Calculated properties

compound & space group & theory & G [GPa] & E-modulus [GPa] \\
\hline
NiIr3Si2 & P-4m2 & DFT (r2SCAN) & 80 & 217 \\